We ran LDA on fluorite-type nickel disilicide(111) (thickness t = 9.3 Å) and found that its work function is 4.59 eV. Measurements on NiSi2 (Fm-3m) find a work function of 5.03 eV.